Simulation summary

| formula | method | result |
|---|---|---|
| Ga for Si in plane 3 (site 2, with 1 Ge and 3 Si as neighbours) at a contact of amorphous Ti0.50(Si,Ge)0.50 on Si0.5Ge0.5, sample 13 | HSE06 (our DFT code, unrelaxed) | impurity segregation energy from the bulk -0.453 eV; n-SBH change 0.376 eV |
| In_Si at the a-Ti0.50Si0.50/Si contact (sample 3, plane 1, site 4, neighbours: 4 Ti, 4 Si) | r2SCAN (VASP, relaxed) | impurity segregation energy from the bulk -1.27 eV; n-SBH change 0.0511 eV; dopant-induced volume change 8.55 Å³ |
| antimony dopant replacing silicon at site 4 of plane 1, next to 3 Ti, 1 Ge and 2 Si atoms, at the interface between Si0.5Ge0.5 and amorphous Ti0.50(Si,Ge)0.50 (sample 21) | r2SCAN (VASP, relaxed, spin orbit: False) | impurity segregation energy from the bulk -1.35 eV; n-SBH change -0.00716 eV; dopant-induced volume change 19.3 Å³ |
| substitutional S on Ge site 3, coordinated by 1 Ti, 2 Ge and 1 Si, in atomic layer 1 of the Si0.5Ge0.5/amorphous Ti0.50(Si,Ge)0.50 interface (sample 19) | r2SCAN (VASP, relaxed) | impurity segregation energy from the bulk -2.17 eV; n-SBH change -0.499 eV; dopant-induced volume change -2.77 Å³ |